Relaxed structures from a DFT study of these cases:
- an O vacancy with 2 N in place of 2 O beside it near the interface of amorphous Al2O3 on β-Ga2O3(-201)
- an O vacancy near the interface of amorphous Al2O3 on β-Ga2O3(-201)

They can include metastable forms and reference structures, such as a clean host or a free molecule. Learned potentials proposed many of the starting structures, and made any amorphous part.

A periodic cell (Al48Ga60N2O159, charge -2), relaxed in HSE06:
269
Lattice="10.5862 0 0 0.3246 10.5813 0 0 0 25.3893" pbc="T T T"
Al 0.456 9.968 0.021
Ga 5.968 8.705 0.109
Ga 3.67 6.681 0.214
Ga 9.867 2.275 0.345
Ga 7.825 0.166 0.409
Ga 1.676 4.258 0.445
O 3.365 4.876 0.821
O 5.444 6.959 0.769
O 7.601 9.1 1.026
O 0.975 2.69 1.081
O 0.39 5.541 1.067
O 4.761 9.97 1.107
O 9.59 0.484 1.17
O 3.877 1.925 1.246
O 6.2 4.038 1.171
O 8.387 6.154 1.165
O 6.646 1.449 1.272
O 2.608 7.71 1.294
O 10.484 8.511 1.314
O 1.843 10.445 1.319
O 8.801 3.403 1.411
Ga 6.442 5.904 2.017
Ga 4.332 3.778 2.085
Ga 2.068 1.617 2.231
Ga 8.683 8.045 2.179
Ga 3.212 9.294 2.168
Ga 1.034 7.208 2.255
Ga 5.064 0.806 2.422
Ga 7.262 2.913 2.489
Ga 9.368 4.964 2.478
Ga 10.838 10.123 2.624
O 2.75 3.231 3.148
O 4.925 5.331 3.114
O 7.107 7.381 3.137
O 3.309 0.398 3.299
O 5.496 2.538 3.34
O 9.887 6.73 3.261
O 7.66 4.651 3.365
O 2.072 6.038 3.42
O 4.288 8.193 3.412
O 1.478 8.848 3.412
O 9.247 9.468 3.437
O 0.614 1.096 3.47
O 6.454 10.261 3.504
O 8.325 1.772 3.591
O 10.519 3.937 3.554
Ga 3.777 6.508 3.967
Ga 5.982 8.546 4.023
Ga 1.651 4.371 4.072
Ga 7.788 0.113 4.16
Ga 10.004 2.278 4.153
Ga 9.756 6.882 5.145
Ga 3.192 0.52 5.167
Ga 5.378 2.645 5.209
Ga 7.561 4.767 5.224
Ga 1.379 8.957 5.261
O 4.9 0.948 5.695
O 7.082 3.072 5.729
O 9.274 5.199 5.705
O 0.862 7.271 5.715
O 3.075 9.421 5.729
O 4.226 3.837 5.948
O 1.502 4.483 5.927
O 3.672 6.599 5.862
O 8.607 8.053 5.95
O 5.865 8.702 5.897
O 7.687 0.252 5.992
O 2.058 1.713 5.962
O 9.875 2.389 5.991
O 6.41 5.958 5.953
O 10.79 10.168 5.979
Ga 0.499 1.136 7.002
Ga 8.103 2.024 7.023
Ga 2.676 3.249 6.989
Ga 10.289 4.141 6.996
Ga 4.855 5.376 6.965
Ga 1.901 6.232 6.962
Ga 7.055 7.485 6.979
Ga 4.096 8.351 6.952
Ga 9.231 9.59 7.003
Ga 6.251 10.478 6.983
O 2.515 7.79 7.931
O 9.312 0.778 8
O 6.527 1.451 7.968
O 0.915 2.901 7.992
O 8.719 3.581 7.978
O 3.105 5.021 7.988
O 0.341 5.674 7.965
O 5.273 7.123 7.978
O 7.452 9.227 7.992
O 4.699 9.9 7.958
O 1.55 0.048 8.197
O 3.73 2.17 8.184
O 5.908 4.301 8.2
O 8.097 6.402 8.201
O 10.284 8.506 8.19
Ga 3.232 0.504 8.787
Ga 5.399 2.636 8.806
Ga 7.584 4.748 8.832
Ga 9.782 6.843 8.806
Ga 1.378 8.958 8.79
Ga 9.185 0.909 9.882
Ga 0.779 3.041 9.879
Ga 2.984 5.128 9.881
Ga 5.176 7.237 9.864
Ga 7.347 9.355 9.879
O 0.312 1.339 10.377
O 2.496 3.437 10.375
O 4.688 5.558 10.407
O 6.876 7.66 10.394
O 9.053 9.788 10.372
O 7.987 2.112 10.549
O 10.209 4.279 10.55
O 3.105 0.619 10.632
O 5.256 2.743 10.642
O 1.834 6.326 10.65
O 9.687 7.003 10.645
O 4.005 8.424 10.61
O 1.264 9.074 10.631
O 6.171 10.562 10.595
O 7.486 4.87 10.678
Ga 4.636 9.978 11.635
Ga 1.331 0.292 11.676
Ga 6.475 1.536 11.662
Ga 3.508 2.397 11.696
Ga 8.693 3.614 11.661
Ga 5.692 4.505 11.724
Ga 0.249 5.745 11.7
Ga 7.9 6.617 11.723
Ga 2.45 7.854 11.667
Ga 10.086 8.73 11.675
O 4.097 3.96 12.632
O 8.51 8.189 12.62
O 10.687 10.275 12.607
O 4.718 1.142 12.719
O 1.966 1.817 12.655
O 6.83 3.263 12.699
O 9.129 5.483 12.747
O 6.311 6.065 12.677
O 2.878 9.585 12.666
O 7.524 0.42 12.788
O 1.312 4.657 12.835
O 0.699 7.502 12.775
O 5.687 8.89 12.808
O 3.472 6.821 12.938
N 9.609 2.679 12.955
Ga 9.214 0.958 13.335
Ga 0.738 3.002 13.44
Ga 7.367 9.356 13.405
Ga 2.954 5.131 13.465
Ga 5.163 7.261 13.463
Al 2.827 9.658 14.438
Al 4.73 1.174 14.535
Al 6.957 3.425 14.522
Al 9.019 5.37 14.589
Al 0.56 7.518 14.593
O 4.482 10.105 14.93
O 6.358 1.746 14.967
O 10.724 5.855 15.111
O 2.186 8.142 15.128
O 1.347 0.151 15.171
O 9.152 0.861 15.182
O 5.598 4.493 15.194
O 7.271 9.48 15.233
O 0.795 2.855 15.31
O 2.853 4.991 15.266
O 8.027 6.7 15.319
O 5.365 7.339 15.299
O 3.568 2.248 15.379
O 10.033 8.654 15.372
Al 6.461 5.991 15.844
Al 1.92 1.621 16.005
Al 7.409 0.668 16.09
Al 4.061 3.862 16.103
Al 5.611 9.024 16.154
Al 10.502 10.236 16.167
Al 9.754 2.533 16.417
Al 1.331 5.059 16.433
Al 8.485 8.28 16.414
Al 2.381 8.207 16.918
O 5.659 0.079 17.065
O 0.191 1.22 17.157
N 8.056 2.14 17.193
O 10.478 4.095 17.236
O 3.967 8.977 17.246
O 8.816 10.056 17.175
O 1.519 6.71 17.337
O 6.775 8.082 17.34
O 2.648 4.142 17.441
O 6.915 5.247 17.369
O 1.069 9.309 17.48
O 2.65 0.942 17.552
O 5.084 3.53 17.676
O 9.323 7.172 17.709
Al 4.138 0.076 17.926
Al 6.982 3.396 18.068
Al 1.152 0.28 18.277
Al 8.146 5.997 18.343
Al 0.337 7.451 18.643
Al 7.856 0.753 18.699
Al 3.813 4.133 18.722
Al 10.167 4.154 18.954
O 8.432 4.361 19.047
Al 6.661 8.374 19.082
O 6.584 1.993 19.251
O 10.733 5.777 19.566
O 7.568 9.747 19.642
O 4.35 0.462 19.683
O 4.179 5.578 19.678
O 7.459 6.884 19.712
O 2.124 7.915 19.653
O 4.944 8.39 19.713
O 9.15 0.734 19.888
O 0.426 2.925 19.906
O 10.312 8.605 19.913
O 1.175 0.171 19.963
O 3.471 2.981 20.027
Al 3.643 7.206 20.096
Al 5.184 2.098 20.307
Al 1.917 3.114 20.823
Al 4.402 9.737 20.804
Al 9.045 9.676 20.781
Al 10.532 1.303 20.878
Al 1.225 9.106 20.851
O 5.78 3.75 21.04
Al 0.327 5.865 21.298
Al 5.023 5.332 21.361
Al 7.984 6.535 21.361
O 1.657 4.697 21.694
O 9.239 5.282 21.849
O 4.106 6.907 21.794
O 2.91 9.453 21.787
O 8.637 8.073 21.893
O 10.594 10.277 21.913
O 5.363 1.508 22.015
O 1.574 1.857 21.956
O 0.899 7.361 22.016
O 6.419 6.27 22.079
O 5.532 9.355 22.099
O 9.491 2.243 22.256
O 8.134 10.571 22.331
Al 6.152 0.106 22.747
Al 5.591 3.175 22.788
O 4.288 4.476 22.827
Al 5.492 7.676 22.812
Al 8.883 3.773 22.897
Al 9.264 0.666 23.189
Al 2.635 4.788 23.184
O 7.19 3.726 23.516
Al 8.622 8.343 23.628
Al 3.107 9.435 23.562
Al 1.73 1.743 23.673
Al 0.969 7.404 23.741
O 6.92 8.003 23.982
O 3.048 0.558 24.115
O 2.046 3.431 24.158
O 2.182 6.164 24.227
O 9.854 7.082 24.239
O 4.27 8.182 24.193
O 1.53 8.977 24.275
O 0.236 1.051 24.363
O 5.268 2.451 24.435
O 9.739 4.184 24.415
O 9.415 9.756 24.398
O 6.193 10.527 24.508
O 8.254 1.695 24.694
Al 4.489 0.997 25.15
Al 6.826 2.902 25.158
Al 9.577 5.696 25.293

A periodic cell (Al48Ga60N2O159, charge +5, net moment 1 μB), relaxed in HSE06:
269
Lattice="10.5862 0 0 0.3246 10.5813 0 0 0 25.3893" pbc="T T T"
Al 0.476 9.937 0.046
Ga 5.972 8.695 0.11
Ga 3.69 6.662 0.247
Ga 9.892 2.254 0.397
Ga 1.709 4.244 0.416
Ga 7.847 0.157 0.468
O 3.396 4.858 0.781
O 5.46 6.954 0.75
O 1.016 2.674 1.041
O 0.435 5.529 1.041
O 7.62 9.068 0.992
O 4.764 9.967 1.098
O 9.602 0.477 1.184
O 6.199 4.027 1.19
O 8.411 6.138 1.16
O 6.666 1.444 1.277
O 3.877 1.91 1.273
O 2.608 7.703 1.271
O 10.491 8.498 1.306
O 1.851 10.431 1.317
O 8.776 3.387 1.383
Ga 6.441 5.894 2.015
Ga 4.331 3.771 2.096
Ga 2.076 1.61 2.243
Ga 1.039 7.185 2.234
Ga 8.691 8.023 2.183
Ga 3.208 9.28 2.171
Ga 5.057 0.8 2.455
Ga 7.262 2.904 2.527
Ga 9.358 4.949 2.476
Ga 10.847 10.106 2.64
O 4.924 5.325 3.108
O 7.113 7.364 3.13
O 2.75 3.227 3.152
O 3.312 0.377 3.309
O 9.893 6.707 3.256
O 5.504 2.52 3.354
O 7.667 4.631 3.373
O 2.061 6.038 3.431
O 4.28 8.19 3.417
O 1.485 8.826 3.409
O 9.252 9.45 3.444
O 0.622 1.083 3.479
O 6.457 10.252 3.512
O 8.324 1.765 3.618
O 10.503 3.923 3.558
Ga 3.772 6.499 3.945
Ga 5.982 8.532 3.998
Ga 1.638 4.364 4.053
Ga 7.793 0.097 4.158
Ga 10.008 2.26 4.159
Ga 9.761 6.848 5.121
Ga 3.198 0.49 5.16
Ga 5.386 2.619 5.207
Ga 7.57 4.734 5.214
Ga 1.386 8.922 5.243
O 4.891 0.938 5.741
O 7.073 3.06 5.787
O 9.263 5.187 5.758
O 0.838 7.261 5.77
O 3.058 9.413 5.777
O 4.224 3.807 5.947
O 1.481 4.457 5.933
O 3.666 6.583 5.861
O 5.868 8.685 5.894
O 7.694 0.233 6.009
O 2.067 1.675 5.984
O 9.87 2.352 6.016
O 6.42 5.922 5.962
O 8.626 8.014 5.972
O 10.807 10.127 6.016
Ga 2.678 3.222 6.944
Ga 4.843 5.356 6.907
Ga 1.9 6.197 6.938
Ga 7.049 7.463 6.925
Ga 4.104 8.319 6.923
Ga 0.51 1.102 6.975
Ga 8.109 1.986 7.022
Ga 10.292 4.104 6.981
Ga 9.235 9.558 6.969
Ga 6.256 10.454 6.965
O 9.304 0.731 8.05
O 6.553 1.408 8.041
O 0.907 2.861 8.003
O 8.739 3.527 8.046
O 3.092 4.991 7.971
O 0.351 5.612 8.037
O 5.279 7.098 7.966
O 2.536 7.735 7.966
O 7.463 9.199 7.991
O 4.725 9.855 7.993
O 3.694 2.179 8.231
O 5.852 4.306 8.22
O 1.525 0.06 8.268
O 8.052 6.42 8.254
O 10.248 8.525 8.275
Ga 3.245 0.479 8.727
Ga 5.385 2.619 8.748
Ga 7.551 4.729 8.716
Ga 9.769 6.826 8.724
Ga 1.393 8.931 8.718
Ga 0.793 2.947 9.832
Ga 2.958 5.103 9.808
Ga 5.152 7.208 9.8
Ga 7.341 9.314 9.814
Ga 9.212 0.798 9.883
O 2.456 3.447 10.435
O 4.626 5.566 10.441
O 0.281 1.305 10.494
O 6.83 7.667 10.466
O 8.999 9.718 10.538
O 3.14 0.613 10.627
O 5.295 2.718 10.64
O 7.439 4.802 10.622
O 9.654 6.927 10.65
O 4.005 8.388 10.611
O 1.275 9.046 10.616
O 6.197 10.494 10.639
O 1.812 6.273 10.683
O 8.122 1.95 10.842
O 10.222 4.033 10.796
Ga 1.404 0.231 11.584
Ga 6.45 1.44 11.63
Ga 3.53 2.371 11.623
Ga 0.265 5.648 11.605
Ga 7.835 6.509 11.551
Ga 2.475 7.818 11.621
Ga 10.175 8.627 11.562
Ga 4.64 9.913 11.588
Ga 8.569 3.604 11.657
Ga 5.634 4.474 11.65
O 1.954 1.782 12.638
O 2.892 9.593 12.644
O 10.733 10.226 12.635
O 4.761 1.137 12.721
O 6.851 3.226 12.708
O 4.105 3.905 12.672
O 9.059 5.385 12.673
O 6.31 5.986 12.688
O 0.669 7.576 12.793
O 5.636 8.812 12.848
O 7.45 0.266 12.918
O 1.26 4.685 12.915
O 3.422 6.827 12.966
O 8.573 7.872 12.961
Ga 0.874 2.989 13.416
Ga 2.958 5.123 13.425
Ga 7.306 9.144 13.41
Ga 9.131 0.454 13.5
N 9.453 3.035 13.547
Ga 5.132 7.164 13.466
Al 9.128 6.386 14.105
Al 6.823 3.286 14.448
Al 2.843 9.767 14.394
Al 4.755 1.153 14.496
Al 0.654 7.783 14.6
N 8.905 3.206 14.652
O 4.494 10.125 14.943
O 10.68 6.168 15.003
O 1.397 0.306 15.134
O 6.376 1.691 15.087
O 8.969 0.821 15.246
O 2.211 8.316 15.181
O 1.086 2.954 15.274
O 5.78 4.466 15.256
O 2.949 5.09 15.253
O 5.309 7.296 15.338
O 7.254 9.321 15.277
O 3.721 2.311 15.364
O 7.967 6.623 15.39
O 9.945 8.781 15.463
Al 2.156 1.663 15.925
Al 6.396 6.018 15.983
Al 7.158 0.371 16.053
Al 4.09 3.927 16.135
Al 10.196 2.86 16.206
Al 5.49 8.952 16.2
Al 1.455 5.243 16.409
Al 8.413 8.14 16.423
Al 10.33 10.369 16.363
O 5.607 0.047 17.035
Al 2.308 8.404 16.972
O 10.555 1.425 17.195
O 10.536 4.296 17.172
O 1.517 6.843 17.302
O 3.919 9.056 17.284
O 8.629 10.419 17.342
O 2.615 4.201 17.405
O 6.757 8.083 17.39
O 6.833 5.361 17.549
O 0.975 9.533 17.496
O 2.61 1.054 17.555
O 5.017 3.624 17.702
O 9.342 7.225 17.727
Al 4.091 0.121 17.931
Al 1.067 0.528 18.31
Al 8.233 6.005 18.399
Al 6.646 3.802 18.639
Al 0.399 7.373 18.665
Al 3.713 4.186 18.753
Al 7.712 0.513 18.937
Al 10.23 4.148 18.931
O 8.478 4.274 18.918
O 6.658 1.96 18.979
Al 6.589 8.27 19.168
O 3.99 5.674 19.618
O 10.678 5.795 19.574
O 1.985 7.969 19.613
O 4.39 0.49 19.656
O 4.866 8.387 19.709
O 0.454 2.885 19.83
O 7.521 6.85 19.76
O 7.468 9.647 19.797
O 10.198 8.646 19.936
O 1.095 0.174 19.961
O 9.093 0.664 19.956
O 3.439 2.958 19.998
Al 5.169 2.132 20.18
Al 3.506 7.265 20.15
O 5.837 3.961 20.272
Al 1.907 3.08 20.846
Al 4.42 9.76 20.805
Al 10.495 1.297 20.969
Al 1.242 9.174 20.963
Al 8.937 9.72 21.034
Al 5.03 5.373 21.186
Al 0.31 5.825 21.347
Al 7.989 6.537 21.45
O 1.661 4.686 21.653
O 9.225 5.259 21.834
O 4.081 6.887 21.786
O 2.92 9.445 21.758
O 5.501 1.68 21.897
O 0.864 7.393 21.948
O 8.674 8.087 21.935
O 10.571 10.247 21.943
O 1.528 1.826 21.957
O 6.38 6.256 22.027
O 5.548 9.408 22.078
O 9.473 2.233 22.241
O 7.789 0.062 22.372
O 4.336 4.327 22.515
Al 6.127 0.175 22.773
Al 5.48 7.688 22.825
Al 8.877 3.749 22.935
Al 5.566 3.13 22.968
Al 2.716 4.782 23.116
Al 9.249 0.704 23.304
O 7.162 3.713 23.484
Al 3.123 9.44 23.585
Al 1.736 1.747 23.698
Al 1.004 7.391 23.721
Al 8.644 8.303 23.733
O 6.927 7.974 23.95
O 3.067 0.565 24.087
O 2.134 3.437 24.102
O 2.253 6.165 24.126
O 9.892 7.045 24.214
O 4.29 8.198 24.166
O 1.533 8.976 24.236
O 0.237 1.051 24.362
O 9.754 4.176 24.4
O 9.425 9.749 24.408
O 5.271 2.412 24.508
O 6.169 10.523 24.494
O 8.266 1.684 24.69
Al 4.469 0.936 25.218
Al 6.858 2.865 25.255
Al 9.61 5.674 25.304
